Computed values

tetragonal Zn5YSb in #123
functional: sX-LDA
calculated electronic band gap: 0.00 eV

monoclinic Ni3Ti2 in #12
functional: PBEsol
lowest optical phonon frequency at Γ (imaginary shown as negative): 154.9 cm-1

tetragonal LaSc2Ba in #123
functional: PBEsol
volume per atom: 31.9 Å^3/atom

trigonal Na4SeS3 in #156
functional: SOGGA11-X
volume per atom: 23.4 Å^3/atom

CoSnCl5F in P1
functional: HISS
calculated electronic band gap: 4.28 eV

Hf3TiN4 in Pmmm
functional: r2SCAN
a: 3.165 angstrom
b: 4.466 angstrom
c lattice constant: 6.311 angstrom
ρ_calc: 11.90 g/cm^3
nearest-neighbor distance averaged over all atoms: 2.217 angstrom

NaSrAlF6 in P312
functional: PBEsol
E_f: -3.54 eV atom⁻¹

trigonal TaAl2C3 in #164, +1% biaxial strain in the (10-10) plane
functional: HSE06
remark: without LO-TO splitting
maximum zone-center phonon frequency (no LO-TO splitting): 699 cm-1

tetragonal Zn2AgRu in #123, on the lattice of RuCuZn2
functional: LDA
remark: without LO-TO splitting
maximum zone-center phonon frequency (no LO-TO splitting): 315 cm-1

cubic GaAuTi in #216
functional: LMBJ
calculated electronic band gap: 0.71 eV

tetragonal NiRh2LaB in #123
functional: PBEsol
E_f: -0.60 eV atom⁻¹

Sr2CaSbBrCl2 in P4/mmm
functional: r2SCAN
electron effective mass m*: 0.42 m_0